Computed values

compound & space group & system & method & remark & result \\
\hline
H_i in a-In-Ga-Zn-O (In:Ga:Zn = 5:1:6) & - & - & HSE06 (relaxed in HSE06) & a learned potential made the glass; not checked against measurements; some of its traps are shallow in r2SCAN, and may ionise in a larger cell & standard deviation σ across sites of the energy of H bound as O–H beside two trapped electrons with respect to hydridic H, both at charge -1 0.42 eV \\
Zn$_{0.67}$Mg$_{0.33}$O (wurtzite, [V_O] = 2.08% of O sites, uncompensated) & - & zero pressure, one Zn$_{32}$Mg$_{16}$O$_{47}$ SQS & GGA-PBEsol & not checked against measurements & open-circuit LA velocity along c, v$_{L}$^D 6.54 km/s \\
atomic H adsorbed on hydroxylated monoclinic HfO2(-111), with 2.3 terminal OH, 2.3 bridging OH and 2.3 H2O per nm² & - & coverage of 0.76 × 10¹⁴ cm⁻² & ωB97M-V//r²SCAN+rVV10 & not checked against measurements & adsorption energy E$_{ads}$ (negative = exothermic) -0.35 eV; adsorption energy using one-half the total energy of free H$_{2}$ as the zero 2.01 eV \\
wz-AlN:Zn,Hf with 4.17% Zn and 4.17% Hf as percentages of all cation sites & - & cell and ions relaxed to zero stress, one Al$_{44}$Zn$_{2}$Hf$_{2}$N$_{48}$ SQS cell, single ferroelectric domain & GGA-PBEsol & the same calculation in r2SCAN+rVV10 missed its lab check & d33 7.3 pm/V; d31 -3.0 pm/V; d15 -3.3 pm/V; d33,f piezo coefficient of a clamped thin film (c-axis direction) 5.25 pm/V \\
gas-phase ion-pair formation e⁻ + SiCpMe → SiCp⁺ + CH3⁻ + e⁻ & - & - & PBE0-D3(BJ)//ωB97X-D3(BJ) & not checked against measurements & reaction threshold energy from thermochemistry at 0 K 7.93 eV \\
diamond cubic Si & No. 227 & $\mathrm{In_{Si}}$–$\mathrm{H_{i}}$ center, lowest-energy structure taken separately for each charge & DD-r²SCAN & - & P$_{min}$ (q = 0), lowest principal value of the elastic dipole tensor P$_{ij}$ (P > 0 for expansion) 10.1 eV; intermediate eigenvalue of the elastic dipole tensor in charge state 0 (positive for lattice expansion) 11.8 eV; largest eigenvalue of the defect force-dipole tensor at charge 0 (positive when the defect expands the lattice) 12.7 eV \\
zinc oxide ZnO & No. 186 & Co_Zn at the (0001) I1 stacking fault, defect charge of 0 & PBEsol on r²SCAN geometries & not checked against measurements & E$_{seg}$ at the site nearest the fault plane, negative for binding -0.012 eV \\
bcc Mo(110) under a thin melt-quenched Ta layer & - & layer of 28 atoms per nm², mean of 2 samples, 112 Å² surface cell & LAK + Boltzmann transport & the same calculation in r2SCAN missed its lab check; a learned potential made the layer; so thin a layer can crystallize, which makes the result depend on the cell; the samples are probably one ordered structure & non-specularity 1 − p of electron scattering (0 if specular) 0.089; ⟨Δρ·d⟩ per surface, average over current directions, thick film 0.97 μΩ cm nm; (ρ$_{film}$ − ρ$_{0}$)·t/2 for a thick film with two identical surfaces, j ∥ [001] 1.20 μΩ cm nm; (ρ$_{film}$ − ρ$_{0}$)·t/2 for a thick film with two identical surfaces, j ∥ [1$\bar{1}$0] 0.74 μΩ cm nm \\